crystal, space group, system, method, remark, result
AsI₄La₄P, No. 12, -, r2SCAN+D3(BJ), without LO-TO splitting, highest optical phonon frequency at Γ 259 cm^-1
cubic BN, -, (111) plane strained biaxially by +1%, GFN1-xTB (tight binding), -, strain energy Es 3.753 meV atom⁻¹; avg. in-plane stress (+ = tension) 10.01 GPa
Au₂Rb₂SSe, No. 38, -, LDA, doubtful: it includes the strain energy of another functional's geometry, mixing energy relative to RbAuS and RbAuSe in the Cmcm structure 2.025 meV atom⁻¹
AgBiOTe, P4/nmm, -, MACE-MPA-0 (machine-learned potential), without LO-TO splitting, highest optical phonon frequency at Γ 357 cm^-1